DFT results

Within DFT-r2SCAN, Ba<sub>3</sub>La (No. 187) is found to have a states at the Fermi level per eV per atom of its element (Ba 5d) of 0.97, a states at the Fermi level per eV per atom of its element (La 5d) of 0.81 and a states at the Fermi level per eV per atom of its element (La 4f) of 0.17. Ba<sub>5</sub>Cu<sub>2</sub>In (No. 140) was studied in DFT-r2SCAN, where its states at the Fermi level per eV per atom of its element (Ba 5d) equals 0.89, its states at the Fermi level per eV per atom of its element (Cu 3d) equals 0.052, its states at the Fermi level per eV per atom of its element (In 5s) equals 0.027 and its states at the Fermi level per eV per atom of its element (In 5p) equals 1.10.